compound & space group & case & method & work function [eV] \\
\hline
MnCo & Imma & (011) surface & DFT (r2SCAN) & 3.95 \\
SrSn2(01-11) surface & P-3m1 & - & DFT (r2SCAN) & 3.95 \\
Co3Ga(001) surface & P4/mmm & - & DFT (r2SCAN) & 4.46 \\
NbCrSn4(011) surface & F222 & - & DFT (r2SCAN) & 4.14 \\